We ran r²SCAN on the AlSiTe3(0001) surface (#148) and found that its surface formation energy is 0.0 J m⁻².
When the rhombohedral BaCN2(11-20) surface is calculated with r²SCAN, the surface formation energy is 0.2 J m⁻².
We ran r²SCAN on the (101) surface of tetrarooseveltite (BiAsO4) and found that its surface formation energy is 0.6 J m⁻².
We ran r²SCAN on the Li3SbO4(100) surface (#13) (remark: may be polar) and found that its surface formation energy is 3.1 J m⁻².
When the (010) surface of davidlloydite (Zn3(AsO4)2·4H2O) is calculated with r²SCAN+rVV10, the surface formation energy is 0.7 J m⁻².
We ran r²SCAN on the Al4As3P(100) surface (#215) and found that its surface formation energy is 1.3 J m⁻².
We ran r²SCAN on the (111) surface of TiBe (Pm-3m) and found that its surface formation energy is 2.7 J m⁻².
We ran r²SCAN on the Ho3LiGeS7(20-21) surface (#173) and found that its surface formation energy is 0.7 J m⁻².
We ran r²SCAN on the GaAuHf(10-12) surface (#187) and found that its surface formation energy is 1.7 J m⁻².
When the Ni9Mg2La(02-21) surface (#166) is calculated with r²SCAN, the surface formation energy is 1.8 J m⁻².
When the (120) surface of Ca5Al2Bi6 (Pbam) is calculated with r²SCAN, the surface formation energy is 0.4 J m⁻².
We ran r²SCAN+rVV10 on the (110) surface of As4S3 (Pnma) and found that its surface formation energy is 0.2 J m⁻².
We ran r²SCAN on the Au7Ag4Pd(001) surface (#2) and found that its surface formation energy is 1.0 J m⁻².
We ran r²SCAN on the Sn4Pd15Y(113) surface (#123) and found that its surface formation energy is 1.4 J m⁻².
When the (100) surface of Co2SiO4 (Imma) is calculated with r²SCAN, the surface formation energy is 1.3 J m⁻².
We ran r²SCAN on the OsGe(201) surface (#198) and found that its surface formation energy is 1.8 J m⁻².